Simulation summary

compound & symmetry & theory & remark & energy of formation [eV/atom] \\
\hline
rhombohedral AlFeBi2O6 & R3, no. 146 & LDA & not the ground state; doubtful: it includes the strain energy of another functional's geometry & -1.8 \\
NbMoN2 & Imm2 & MACE-MPA-0 (machine-learned potential) & - & -0.7 \\